Calculated properties

Crystal	Symmetry	Case	Method	Remark	Specific surface energy [J/m²]
Ba2Mn2BeAs2Te2(103) surface	P-4m2, #115	-	r²SCAN+rVV10	-	0.64
KNbMoO6	P4bm	(110) surface	PBEsol	-	0.58
Cr3Ni3C	Fd-3m	(100) surface	r2SCAN	-	2.64
Mo2B2O9	Pm	(100) surface	r2SCAN	-	0.30
PbHg2F6(11-20) surface	P321, #150	-	r2SCAN	-	0.35
praseodymium trihydride(111) surface	Pnnm, #58	-	PBEsol	-	0.83
V2SiO4	Fddd	(010) surface	r2SCAN	-	0.91
Zr4V3CrAs4(201) surface	P2_1/m, #11	-	r2SCAN	-	1.83
vanadia(112) surface	Cmm2, #35	-	r2SCAN	may be polar	0.52
Mo2O3	P21/m	(10-1) surface	r2SCAN	-	0.74
YFe3Si2(11-20) surface	P6/mmm, #191	-	r2SCAN	-	2.07
Th4NiC2N2(001) surface	I4/mmm, #139	no spin	r2SCAN	-	0.86
LiZn2ScS4(01-14) surface	P-3m1, #164	-	r²SCAN+rVV10	-	0.72
double perovskite Sr2NiIrO6(011) surface	P2_1/c, #14	-	r²SCAN+U	-	1.14
Nd2TiVO6(001) surface	C2/c, #15	-	r2SCAN	perhaps lowered by a distortion	1.45
NaAlTe2(100) surface	C2/m, #12	-	r2SCAN	-	0.14
Zr4Ru	I4/m	(310) surface	r2SCAN	-	1.75
ScTi4Mn2(01-15) surface	R-3m, #166	-	r2SCAN	-	1.63
AlNbN2	P63/mmc	(10-11) surface	r2SCAN	-	2.58
Zr2Nb4Fe7(0001) surface	R-3m, #166	-	r2SCAN	-	2.49
NpN2(331) surface	Fm-3m, #225	-	r2SCAN	-	1.22
TlCd5O(OH)6F5	Pm	(010) surface	r²SCAN+rVV10	-	1.07
SnGeS3(110) surface	P2_1/c, #14	-	r²SCAN+rVV10	-	0.23
LuInF6(110) surface	Fm-3m, #225	-	r2SCAN	-	0.85